## trigonal GaMnCuO$_{3}$ (P3m1, no. 156)
r2SCAN+U results
bulk elastic modulus: 143 GPa